Simulation summary

| Compound | Symmetry | System | Theory | Remark | Result |
|---|---|---|---|---|---|
| monoclinic hafnium dioxide | P2₁/c, No. 14 | complex of Zr substituting for Hf and Zr substituting for Hf, net spin 0 μB at charge 0 and 1 μB at charge -1 | DD-r2SCAN | from an extrapolated curve; such barriers missed their lab check, and real ones can be far lower | classical thermal barrier for electron capture from the 1D configuration-coordinate model, starting charge state 0 0.01 eV; Marcus electron-capture barrier, q = 0 0.02 eV |
| corundum (aluminium oxide) | - | Ge substituting for Al, net spin 1 μB at charge -2 and 0 μB at charge -3 | HSE06 hybrid DFT | one charge is never the lowest (negative U); such barriers missed their lab check, and real ones can be far lower | classical thermal barrier for electron capture from the 1D configuration-coordinate model, starting charge state -2 0.32 eV; Marcus electron-capture barrier, q = -2 0.25 eV |